formula  case  method  remark  result
initially bare Si(100), with buckled dimers (p(2×2)), then modified (added HCl: 6.8 per nm²)  recoil ejection of SiCl3 from the surface, kick along the outward normal to the group SiCl3 as a whole, which has 1 Si-Si bond to the surface and whose Si lies 1.03 Å below the highest atom, 1.18 nm² cell at 0 K, one trajectory after a recoil of 4.343 eV  r2SCAN molecular dynamics  -  net potential-energy increase ΔEp after 22.79 fs 0.55 eV; net potential-energy increase ΔEp after 44.79 fs 1.28 eV; net potential-energy increase ΔEp after 73.39 fs 2.28 eV; net potential-energy increase ΔEp after 112.99 fs 3.30 eV; net potential-energy increase ΔEp after 200.99 fs 3.13 eV
clean Pt(111)  one impact of a neutral 4 eV Xe atom, projectile launched 45° from the normal, aimed to miss one top-layer platinum atom by 0.97 Å and another by 1.34 Å, 0 K substrate, depths taken from the highest host atom, negative above it  r2SCAN molecular dynamics  one trajectory, not a mean  net potential-energy increase ΔEp after 1.3 fs -0.06 eV; net potential-energy increase ΔEp after 27.2 fs -0.10 eV; net potential-energy increase ΔEp after 53.6 fs -0.13 eV; net potential-energy increase ΔEp after 80.1 fs -0.05 eV; net potential-energy increase ΔEp after 107.2 fs 0.44 eV; net potential-energy increase ΔEp after 136.8 fs 1.24 eV
fluorinated monoclinic HfO2(-111) surface with 18.3 F atoms per nm²  one impact of a neutral 25 eV Ar atom, incident along the normal, aimed at a point 0.1 Å from the highest Hf atom, on a line that passes 0.54 Å from F 1.8 Å above the top and 0.10 Å from Hf at the top, slab at 0 K, depths below the host's highest atom, negative above it  r2SCAN molecular dynamics  one trajectory, not a mean  net potential-energy increase ΔEp after 1.2 fs 0.00 eV; net potential-energy increase ΔEp after 7.1 fs 0.14 eV; net potential-energy increase ΔEp after 13.1 fs 1.90 eV; net potential-energy increase ΔEp after 19.7 fs 8.51 eV; net potential-energy increase ΔEp after 21.4 fs 9.07 eV; net potential-energy increase ΔEp after 30.5 fs 4.45 eV
clean W(100)  one impact of a neutral 15 eV He atom, target at 0 K, bombarded at normal incidence, line of incidence 1.86 and 1.99 Å from two W atoms in the top surface plane, depth zero at the highest host atom, negative on the vacuum side  r2SCAN molecular dynamics  one trajectory, not a mean  net potential-energy increase ΔEp after 17.4 fs 8.33 eV; net potential-energy increase ΔEp after 20.8 fs 8.33 eV; net potential-energy increase ΔEp after 22.8 fs 14.08 eV; net potential-energy increase ΔEp after 30.5 fs 9.26 eV; net potential-energy increase ΔEp after 41.7 fs 3.18 eV; net potential-energy increase ΔEp after 50.5 fs 2.05 eV
hydrogen-terminated Si0.5Ge0.5 (100) in the 2×1 reconstruction with singly capped dimer atoms  recoil ejection of GeH from the surface, kick along the outward normal to the group GeH as a whole, which has 1 Ge-Ge and 2 Ge-Si bonds to the surface and whose Ge lies 1.46 Å below the highest atom, 1.22 nm² cell at 0 K, one trajectory after a recoil of 9.53 eV  r2SCAN molecular dynamics  -  net potential-energy increase ΔEp after 112.58 fs 6.86 eV; net potential-energy increase ΔEp after 140.42 fs 6.70 eV; net potential-energy increase ΔEp after 174.02 fs 6.92 eV